First-principles data

* Mo3W2V2 (C2/m, monoclinic), -0.75% (001) biaxial strain: r2SCAN meta-GGA length of lattice vector a 9.262 Å, cell parameter along the b axis 4.377 Å, c-axis length 5.187 Å, density 12.02 g/cm^3, mean nearest-neighbour distance 2.656 Å, shortest W–neighbor distance in the first coordination shell 2.650 Å
* AuYOSe (Cmme, orthorhombic): HSE06 hybrid DFT calculated direct band gap 1.299 eV
* InCu3AuAg (P3m1, trigonal): r2SCAN meta-GGA formation energy 0.00 eV per atom
* FeSi2 (Cmce, orthorhombic): DFT (PBEsol) average electron effective mass 5.36 m_e
* CrHf4C2N3 (I4mm, tetragonal): HSE06 hybrid DFT (remark: not the ground state; doubtful: it includes the strain energy of another functional's geometry) formation energy -1.23 eV per atom
* Ga4P3Bi (I-42m, tetragonal): DFT (PBEsol) Voigt–Reuss–Hill shear modulus 42.77 GPa, aggregate Young's modulus Y (VRH) 106.5 GPa, elastic stiffness coefficient c11 110.4 GPa, elastic stiffness coefficient c12 49.09 GPa, elastic stiffness coefficient c13 50.07 GPa
* Ni2Cu4SiGeO10 (Cm, monoclinic): r2SCAN meta-GGA length of lattice vector a 9.436 Å, cell parameter along the b axis 6.255 Å, c-axis length 7.961 Å, density 5.091 g/cm^3, mean nearest-neighbour distance 1.795 Å, conventional unit-cell parameter β 118.6 °
* NbTaS4 (P2/m, monoclinic): r2SCAN+D3(BJ) mean density of states in a window of roughly ±0.2 eV centred on E_F 0.535 states/eV per atom